Calculated properties

At the vdW-DF-C09 level, Au1 La1 O4 Ti1 (space group P4/nmm) (at 9 GPa) shows a density of states within about 0.4 eV of the Fermi level of 0.101 states/eV per atom.